## am-InGaZnO4, In atom (bonded to 5 O; to 6 O without the defect; 2.28 Å from the defect) at an O vacancy (charge 0; the missing O was bonded to 3 In and 1 Zn; nearest metals In at 1.7 Å, Zn at 1.7 Å, In at 2.3 Å, In at 2.6 Å and Ga at 3.6 Å)
HSE06 on r2SCAN geometries results
remark: such values missed their lab check, which had only other elements; a learned potential made the glass; the sign means little, as η is near 1
C_Q (e²qQ/h) of ¹¹⁵In: -209 MHz

## amorphous In-Ga-Zn oxide (In:Ga:Zn = 10:1:1), In atom (bonded to 6 O; 3.70 Å from the defect) at interstitial H (charge -1; as a hydroxyl; nearest metals Zn at 2.5 Å, In at 2.6 Å, In at 2.7 Å, In at 3.4 Å and In at 3.6 Å)
HSE06 on r2SCAN geometries results
remark: such values missed their lab check, which had only other elements; a learned potential made the glass; it may ionize in a larger cell; metals trap two of the electrons, and in HSE06 such forms are almost never as stable as charge +1; includes a lasting rearrangement of the glass
C_Q (e²qQ/h) of ¹¹⁵In: 44 MHz